Formula	Space group	Method	Volume per atom [Å^3/atom]
Cu4In3Bi	Pmm2	HSE06	19.6